Calculated properties

crystal; system; method; remark; maximum possible log10 k∞ at 200 °C, k∞ in s⁻¹; maximum possible log10 k∞ at 300 °C, k∞ in s⁻¹; maximum possible log10 k∞ at 400 °C, k∞ in s⁻¹
gas-phase reaction BiMe2(NCO) → BiMe2 + NCO; -; a collision-limit estimate on r2SCAN-D4//PBE0-D3(BJ); not checked against measurements; -15.3; -9.5; -5.4
gas-phase reaction Cu(acac) → Cu + acac; acac: acetylacetonato; a collision-limit estimate on ωB97M(2)//PBE0-D3(BJ); not checked against measurements; -21.0; -14.3; -9.6
gas-phase reaction GeMe3F → GeMe3 + F; -; a collision-limit estimate on ωB97M(2)//PBE0-D3(BJ); not checked against measurements; -44.7; -33.9; -26.3
the gas-phase reaction SnF2(OH)2 → SnF(OH)2 + F; -; a collision-limit estimate on PBE0-D3(BJ); not checked against measurements; -31.9; -23.4; -17.4
the gas-phase reaction FeCpH(CO)2 → FeCp(CO)2 + H; -; a collision-limit estimate on CCSD(T)//PBE0-D3(BJ); "not checked against measurements; a large T1 diagnostic"; -14.4; -8.9; -5.0
gas-phase reaction AlMe2(NEt2) → AlMe(NEt2) + Me; -; a collision-limit estimate on ωB97M(2)//PBE0-D3(BJ); not checked against measurements; -20.7; -13.9; -9.1
the gas-phase reaction Hf(vinyl)(OMe)3 → Hf(OMe)3 + vinyl; -; a collision-limit estimate on ωB97M(2)//PBE0-D3(BJ); not checked against measurements; -19.0; -12.1; -7.2
the gas-phase reaction InH2 → InH + H; -; a collision-limit estimate on CCSD(T)//PBE0-D3(BJ); not checked against measurements; 0.5; 3.0; 4.9
gas-phase reaction Ca(iPr-amd)2 → Ca(iPr-amd) + iPr-amd; iPr-amd: N,N'-diisopropylacetamidinato; a collision-limit estimate on ωB97M-V//PBE0-D3(BJ); not checked against measurements; -27.8; -19.3; -13.4
the gas-phase reaction ScCl2Br → ScCl2 + Br; -; a collision-limit estimate on ωB97M-V//PBE0-D3(BJ); not checked against measurements; -29.3; -21.3; -15.7
gas-phase reaction GeF3Cl → GeF2Cl + F; -; a collision-limit estimate on CCSD(T)//PBE0-D3(BJ); not checked against measurements; -39.4; -29.4; -22.4
gas-phase reaction Ga(NEt2)3 → Ga(NEt2)2 + NEt2; -; a collision-limit estimate on r2SCAN-D4//PBE0-D3(BJ); not checked against measurements; -9.2; -4.0; -0.4
the gas-phase reaction LaMe3 → LaMe2 + Me; -; a collision-limit estimate on ωB97M-V//PBE0-D3(BJ); not checked against measurements; -12.3; -7.1; -3.4
gas-phase reaction [LuBr3]2 → 2 LuBr3; -; a collision-limit estimate on PBE0-D3(BJ); not checked against measurements; -4.3; -0.2; 2.6
gas-phase reaction BiHCl2 → BiCl2 + H; -; a collision-limit estimate on PBE0-D3(BJ); not checked against measurements; -7.4; -3.3; -0.4
gas-phase reaction SnMe3(hfac) → SnMe3 + hfac; hfac: hexafluoroacetylacetonato; a collision-limit estimate on PBE0-D3(BJ); not checked against measurements; -18.2; -11.5; -6.8
gas-phase reaction Ru(CO)4 → Ru(CO)3 + CO; -; a collision-limit estimate on ωB97M-V//PBE0-D3(BJ); not checked against measurements; 0.9; 3.9; 6.0
gas-phase reaction InCl3(NHMe2) → InCl3 + HNMe2; -; a collision-limit estimate on CCSD(T)//PBE0-D3(BJ); not checked against measurements; 1.9; 4.7; 6.7
gas-phase reaction WMe5 → WMe4 + Me; -; a collision-limit estimate on r2SCAN-D4//PBE0-D3(BJ); not checked against measurements; 0.8; 3.8; 5.9
gas-phase reaction ScCl → Sc + Cl; -; a collision-limit estimate on ωB97M-V//PBE0-D3(BJ); "not checked against measurements; spin-contaminated; a ground state's spin is unsure"; -33.1; -24.6; -18.7
gas-phase reaction PdMe2(PMe3)2 → PdMe(PMe3)2 + Me; -; a collision-limit estimate on ωB97M(2)//PBE0-D3(BJ); not checked against measurements; -7.1; -2.5; 0.7
gas-phase reaction ZnH(OiPr) → Zn(OiPr) + H; -; a collision-limit estimate on PBE0-D3(BJ); not checked against measurements; -19.2; -13.0; -8.6
gas-phase reaction SnF4(NH3) → SnF4 + NH3; -; a collision-limit estimate on CCSD(T)//PBE0-D3(BJ); not checked against measurements; 4.6; 6.8; 8.3
gas-phase reaction Cu(nacnac) → Cu + nacnac; nacnac: N,N'-dimethyl-2,4-pentanediiminato; a collision-limit estimate on r2SCAN-D4//PBE0-D3(BJ); not checked against measurements; -21.9; -15.0; -10.1